Mg6Pd2AlGa [Pmm2], -1% [010] uniaxial strain | r²SCAN | V/N: 18.9 Å³ per atom